Calculated properties

With GGA-PBEsol, we obtain for Mn3Co2Te6 (R-3) a net magnetic moment μ of 0.81 μB per atom. Calculations on the (10-10) surface plane of manganese selenide (P6_3mc) (7.2 Å film) with HSE (remark: not the ground state) yield a net magnetic moment μ of 2.50 μB per atom. With DFT-LDA, we obtain for AsMnSe4 (P-1) a net magnetic moment μ of 0.38 μB per atom. With B1WC, we obtain for BaFeLaO6Sr (F-43m) (remark: not the ground state) a net magnetic moment μ of 0.30 μB per atom. With HSE, we obtain for the (11-20) surface plane of Ir-Co-Ni compound IrCo3Ni2 (P3m1) (5.1 Å film) (remark: doubtful: the run may have ended in a false, metastable or unconverged electronic or spin state) a net magnetic moment μ of 1.47 μB per atom. Calculations on the chromium titanium telluride CrTi2Te4 (C2/m) with HSE (remark: doubtful) yield a net magnetic moment μ of 0.28 μB per atom. With PBEsol+SOC, we obtain for the (1 0 0) surface plane of plutonium oxyfluoride (P4/nmm) (7.8 Å film) a net magnetic moment μ of 1.56 μB per atom. With HSE, we obtain for the (0 0 1) surface plane of iron(II) niobate (C2/m) (17.9 Å film) a net magnetic moment μ of 0.44 μB per atom. With PBEsol+SOC, we obtain for the (0 1 0) surface plane of Dy-Ni-In compound DyNiIn2 (Cmcm) (10.2 Å film) a net magnetic moment μ of 1.15 μB per atom. With HISS, we obtain for the Mn-Ni-Zn compound MnNi2Zn (Fm-3m) a net magnetic moment μ of 1.31 μB per atom. With r2SCAN+rVV10, we obtain for the (001) surface of MnCO3 (P2/c) (11.6 Å film) (remark: not the ground state) a net magnetic moment μ of 1.00 μB per atom. Calculations on the (1 0 0) surface plane of CaMnOS (Cmc2_1) (3.7 Å film) with r2SCAN+rVV10 (remark: not the ground state) yield a net magnetic moment μ of 1.25 μB per atom. Calculations on the (1 1 0) surface plane of Co-Ni-Cu-Al compound CoNiCuAl (F-43m) (4.0 Å film) with r²SCAN yield a net magnetic moment μ of 0.41 μB per atom. Calculations on the (0001) surface of Li2NiO2 (P-3m1) (9.9 Å film) with LDA+U+SOC yield a net magnetic moment μ of 0.40 μB per atom. With GGA-PBEsol, we obtain for the strontium ruthenium nickel oxide SrRuNiO6 (P312) a net magnetic moment μ of 0.22 μB per atom. With r²SCAN, we obtain for ordered Hf0.5Ti0.5ZrCoSi2 (C222) a net magnetic moment μ of 0.32 μB per atom. With HSE, we obtain for L12 Al3Dy a net magnetic moment μ of 1.10 μB per atom. Calculations on the lithium osmium fluoride LiOsF6 (R-3) with HISS yield a net magnetic moment μ of 0.38 μB per atom. With DFT-LDA, we obtain for the (001) surface of LiUN2 (I41/amd) (11.0 Å film) a net magnetic moment μ of 0.25 μB per atom. Calculations on the Ti-Mn-Cu compound Ti5Mn4Cu (P4/mmm) with SOGGA (remark: doubtful: the run may have ended in a false, metastable or unconverged electronic or spin state) yield a net magnetic moment μ of 0.00 μB per atom. With GGA-PBEsol, we obtain for the (1 0 0) surface plane of hafnium molybdenum oxide HfMoO4 (Cmmm) (10.0 Å film) a net magnetic moment μ of 0.33 μB per atom. With mBEEF, we obtain for the (0 0 1) surface plane of Hf-Fe-Ni compound Hf6Fe5Ni (Immm) (6.6 Å film) (remark: doubtful) a net magnetic moment μ of 0.42 μB per atom. With GGA-PBEsol, we obtain for the (11-20) surface plane of Co-Ni-Al compound Co2NiAl4 (R3m) (4.1 Å film) a net magnetic moment μ of 0.22 μB per atom. Calculations on the (0 0 1) surface plane of scandium manganese germanide ScMnGe (P4/nmm) (20.2 Å film) with r²SCAN yield a net magnetic moment μ of 1.26 μB per atom. With PBEsol+U, we obtain for the barium nickel sulfide Ba3NiS4 (R-3c) a net magnetic moment μ of 0.25 μB per atom. Calculations on a (110) film of potassium nickel oxide K2NiO2 (about 11 Å thick, with Fe for the outermost Ni) with GGA-PBEsol yield a net magnetic moment μ of 0.60 μB per atom. With r2SCAN+rVV10, we obtain for the (1 0 0) surface plane of Cl4Cs2F2Mn (I4/mmm) (3.4 Å film) a net magnetic moment μ of 0.33 μB per atom. Calculations on the strontium iron osmium oxide SrFeOsO6 (P312) with r²SCAN (remark: doubtful: the cell isn't fully relaxed) yield a net magnetic moment μ of 0.61 μB per atom. With DFT-LDA, we obtain for a sheet of GeTiSe3 (R-3) (2 layers) a net magnetic moment μ of 0.00 μB per atom. With GGA-PBEsol, we obtain for the (1 0 0) surface plane of Fe-Pd-Ag compound Fe2Pd6Ag (C2/m) (8.1 Å film) a net magnetic moment μ of 0.88 μB per atom. Calculations on the (0 0 1) surface plane of Co-Cu-Al compound Co2Cu2Al (I4/mmm) (14.2 Å film) with HISS (remark: doubtful: the cells may be in different spin or electronic states, so their differences needn't come from the stated change) yield a net magnetic moment μ of 0.63 μB per atom. With HSE, we obtain for the (001) surface of Fe2Ir (Cmcm) (4.0 Å film) (remark: not the ground state) a net magnetic moment μ of 2.30 μB per atom.